[r²SCAN] beta-trisilicon tetranitride, As_Si defect, defect charge of -1 (remark: such values missed their lab check): initial-state N 1s BE shift vs. pristine bulk (one atom at 3.6 Å from the defect center, lower-valued of 2 distinct environments there) = -0.76 eV, initial-state chemical shift of the nitrogen 1s binding energy, referenced to the perfect lattice, for the atom with the higher value of 2 distinct kinds lying 3.6 Å from the centre of the defect = -0.29 eV, initial-state Si 2p core-level shift ΔE_B with respect to the perfect crystal for the atom at 3.7 Å from the defect centre = -1.50 eV, initial-state N 1s core-level shift ΔE_B with respect to the perfect crystal for the atom at 4.0 Å from the defect centre = -0.71 eV, average change in nitrogen 1s binding energy from its perfect-crystal value for 2 atoms 4.9 Å from the defect center (initial-state approximation) = -0.72 eV, initial-state N 1s core-level shift ΔE_B with respect to the perfect crystal for the atom at 5.2 Å from the defect centre = -0.86 eV